Calculated properties

* HfWSnS6 (#8): r2SCAN+D3(BJ) (remark: doubtful: it includes the strain energy of another functional's geometry) formation enthalpy -0.98 eV atom⁻¹
* Hf5IrIn4 (#123): r²SCAN cell volume per atom 20.5 Å³/atom
* ordered Cd0.25Hg0.25Zn0.5Te (#38), Cm ordered phase, 46% dissimilar pairs: CAM-B3LYP (remark: doubtful: it includes the strain energy of another functional's geometry) configurational energy relative to the ordered Pm structure containing 46% unlike pairs 5.647 meV per atom
* VS2H (#160), keeping the TaS2H lattice: rVV10 hole conductivity effective mass (directional harmonic mean) 3.778 m₀
* Ni2MoTe6 (#12): rVV10 (remark: not the ground state; doubtful: the cells may differ in a second way, such as a distortion that only some of them made, so their differences needn't come from the stated change) formation enthalpy -0.06 eV atom⁻¹
* rutile VO2, uniaxial [110] strain of +1.5%, laterally clamped: GGA-PBEsol DOS near E_F (about ±0.2 eV) 0.515 states/eV per atom, spin polarisation near the Fermi level 83.80 %, largest on-site spin moment 0.817 μ_B, E_strain 3.385 meV per atom, tension-positive uniaxial stress 7.454 GPa
* Pt7Ag (#225): LDA (VWN) (remark: doubtful) DOS near E_F (about ±0.2 eV) 1.283 states/eV per atom
* ordered Cs0.5Na0.5Br (#129): N12-SX calculated lowest direct band-gap energy E_dir 5.173 eV
* SnAu2InBi (#156): r²SCAN cell volume per atom 28.2 Å³/atom
* CrTi2SiC4 (#156), keeping the WTi2SiC4 lattice: WC net spin moment 0.25 Bohr magnetons per atom
* HfZr2S5Te (#1): rev-vdW-DF2 hole conductivity effective mass (directional harmonic mean) 0.401 m₀
* Au3NbTe4 (#111): HSE calculated band gap E_g 0.00 eV